{"formula": "TmPdAs", "sg": "Pnma, no. 62", "xc": "r2SCAN meta-GGA", "volume [Å³ per atom]": 18.5}
{"formula": "Ga5Al3", "sg": "C2/m", "xc": "r2SCAN meta-GGA", "volume [Å³ per atom]": 16.9}